interface model 3 of SiO2 on Si(001), Si dangling bond (backed by three Si, a centre of the Pb family) near the interface, 0.9 Å into the Si from interface 1
functional: HSE06 hybrid DFT
remark: one site in one model; this method failed its lab check
ε(0/-1) − E_VBM, Si: 0.85 eV
Ec − E(0/-1), Si: 0.28 eV
trap energy ET − EV for the 0/-1 transition, with respect to the a-SiO2 valence band: 4.27 eV
(0/-1) charge transition level below the CBM of amorphous SiO2: 3.20 eV